With r2SCAN, we obtain for CsHf12B16Bi7 (P3m1) a B0 of 53 GPa.